Calculated properties

| formula | symmetry | system | theory | remark | result |
|---|---|---|---|---|---|
| GeSSe | P2$_1$/c | - | BEEF-vdW | doubtful | directional harmonic mean hole mass ⟨1/m$_h$*⟩⁻¹ 2.154 m_e |
| Ca$_2$HfOS$_3$ | Immm | - | DFT-PBEsol | - | directional harmonic mean hole mass ⟨1/m$_h$*⟩⁻¹ 0.495 m_e |
| BaSnS$_3$ | C2/m | - | DFT-HSE06 | doubtful | directional harmonic mean hole mass ⟨1/m$_h$*⟩⁻¹ 0.618 m_e |
| SrCaNBr | P6$_3$mc | - | DFT (LDA) | doubtful | directional harmonic mean hole mass ⟨1/m$_h$*⟩⁻¹ 2.723 m_e |
| K$_2$Na$_2$HfTe$_4$ | C222 | - | DFT-r2SCAN | - | directional harmonic mean hole mass ⟨1/m$_h$*⟩⁻¹ 0.943 m_e |
| Sr$_2$CN$_2$O | R$\bar{3}$m | - | DFT-r2SCAN | - | directional harmonic mean hole mass ⟨1/m$_h$*⟩⁻¹ 1.046 m_e |
| CuAuAl$_2$O$_4$ | P$\bar{6}$m2 | m/n superlattice, m = 1, n = 1 | GAM | doubtful | directional harmonic mean hole mass ⟨1/m$_h$*⟩⁻¹ 0.793 m_e |
| MgGeSe$_2$ | P6$_3$mc | - | MVS | - | directional harmonic mean hole mass ⟨1/m$_h$*⟩⁻¹ 0.813 m_e |
| RaAl$_2$Br$_6$ | R3 | - | r²SCAN+D3(BJ) | - | directional harmonic mean hole mass ⟨1/m$_h$*⟩⁻¹ 2.083 m_e |
| K3H3BrCl2I3 | P1 | - | DFT-r2SCAN | doubtful | directional harmonic mean hole mass ⟨1/m$_h$*⟩⁻¹ 1.487 m_e |
| keutschite (AgCu$_2$AsS$_4$) | - | - | DFT-r2SCAN | - | directional harmonic mean hole mass ⟨1/m$_h$*⟩⁻¹ 0.214 m_e |
| Li$_5$PSe | P4/mmm | - | DFT-r2SCAN | doubtful | directional harmonic mean hole mass ⟨1/m$_h$*⟩⁻¹ 0.476 m_e |
| LaInS2 | R-3m | - | TASK | - | directional harmonic mean hole mass ⟨1/m$_h$*⟩⁻¹ 0.382 m_e |
| K$_3$RbCl$_4$F$_4$ | Amm2 | - | DFT-r2SCAN | doubtful | directional harmonic mean hole mass ⟨1/m$_h$*⟩⁻¹ 3.401 m_e |
| Be$_4$SeTe$_3$ | P$\bar{4}$m2 | - | DFT-r2SCAN | - | directional harmonic mean hole mass ⟨1/m$_h$*⟩⁻¹ 0.316 m_e |
| Be$_2$Si$_2$P$_3$Sb | C2 | - | DFT-r2SCAN | - | directional harmonic mean hole mass ⟨1/m$_h$*⟩⁻¹ 0.293 m_e; ω$_{max}$(Γ) of the simulation cell 572.3 1/cm |
| Li$_2$Hg$_2$TeSe | C2/m | - | optPBE-vdW | doubtful: the gap is so narrow that the bands may be inverted | directional harmonic mean hole mass ⟨1/m$_h$*⟩⁻¹ 0.192 m_e |
| ScZn2SbS6 | R3 | - | SCAN+rVV10 | - | directional harmonic mean hole mass ⟨1/m$_h$*⟩⁻¹ 0.837 m_e |
| SnHgS$_2$ | R3m | - | optB88-vdW | - | directional harmonic mean hole mass ⟨1/m$_h$*⟩⁻¹ 0.833 m_e |
| AlIn$_2$B$_2$As$_5$ | Cm | - | DFT-PBEsol | doubtful: the gap is so narrow that the bands may be inverted | directional harmonic mean hole mass ⟨1/m$_h$*⟩⁻¹ 0.075 m_e |
| Rb$_4$ZnAs$_2$ | R$\bar{3}$m | - | DFT-r2SCAN | - | directional harmonic mean hole mass ⟨1/m$_h$*⟩⁻¹ 2.004 m_e |
| AuAlS$_2$ | Ibam | - | DFT (LDA) | - | directional harmonic mean hole mass ⟨1/m$_h$*⟩⁻¹ 0.274 m_e |
| Li2SrCaBi2 | P-3m1 | - | TASK | - | directional harmonic mean hole mass ⟨1/m$_h$*⟩⁻¹ 0.210 m_e |
| MgCdHg2Te4 | P-42m | - | DFT-r2SCAN | - | directional harmonic mean hole mass ⟨1/m$_h$*⟩⁻¹ 0.165 m_e |
| Al$_2$GeTe | I$\bar{4}$2d | - | DFT (LDA) | - | directional harmonic mean hole mass ⟨1/m$_h$*⟩⁻¹ 0.198 m_e |
| Na$_2$Be$_2$SbAs | P$\bar{6}$m2 | m/n superlattice, m = 1, n = 1 | DFT-r2SCAN | - | directional harmonic mean hole mass ⟨1/m$_h$*⟩⁻¹ 0.305 m_e; ω$_{max}$(Γ) of the simulation cell 617.7 1/cm |
| Sr2TeH2 | I4/mmm | - | DFT-r2SCAN | - | directional harmonic mean hole mass ⟨1/m$_h$*⟩⁻¹ 0.645 m_e |
| ZnIn$_4$As$_4$S | R3m | - | r²SCAN+rVV10 | doubtful: the gap is so narrow that the bands may be inverted | directional harmonic mean hole mass ⟨1/m$_h$*⟩⁻¹ 0.066 m_e |
| Ca$_2$ZnTe$_3$ | P$\bar{3}$m1 | - | SCAN+rVV10 | - | directional harmonic mean hole mass ⟨1/m$_h$*⟩⁻¹ 0.327 m_e |
| Cs$_3$Li$_3$Bi$_2$ | R$\bar{3}$m | - | DFT-PBEsol | doubtful | directional harmonic mean hole mass ⟨1/m$_h$*⟩⁻¹ 1.155 m_e |
| Pb$_3$S$_2$I$_2$ | C2/m | - | DFT-r2SCAN | - | directional harmonic mean hole mass ⟨1/m$_h$*⟩⁻¹ 0.410 m_e |
| MgAl2SnO6 | R3 | - | DFT-PBEsol | - | directional harmonic mean hole mass ⟨1/m$_h$*⟩⁻¹ 1.757 m_e; G$_H$ 110.4 GPa; Young's modulus E in the Hill approximation 277.9 GPa; second-order elastic constant C$_{11}$ 373.3 GPa; second-order elastic constant C$_{12}$ 143.4 GPa |